r²SCAN on HSE06 geometries gives sulfur replacing oxygen in InGaZnO4 [No. 10] (Ga and Zn ordered in rows, charge +1, spin 1/2, on the O site with 2 Ga and 2 Zn at a mean 2.03 Å, about Cs symmetry, nucleus: In with 6 O at 2.12 to 2.26 Å, 3.38 Å from the atom with the most spin) (remark: this charge is never the stable one; the isotropic part lacks core polarization) a ¹¹⁵In isotropic hyperfine constant of -20.9 MHz and a ¹¹⁵In dipolar hyperfine coupling T (A∥ = A_iso + 2T) of -0.49 MHz.